* an O vacancy near the interface of amorphous La2O3 on amorphous SiO2, 1.5 Å into the amorphous La2O3 from interface 2, at a site bonded to 4 La: DFT-HSE06 (remark: one site in one model; the defect moves or rebonds away from this site; this method missed its lab check) isotropic La-139 hyperfine coupling constant of the atom with the largest spin density, charge state -1 263.0 MHz